compound; symmetry; theory; ΔHf [eV per atom]
CCrHfN; P3m1; r2SCAN; -0.42
MoReS4; P-6m2; rev-vdW-DF2; -0.71
B2GeO6Pb; R-3; SevenNet-0 (machine-learned potential); -2.00
Ba2TiPbO6; Fm-3m; PBEsol; -2.50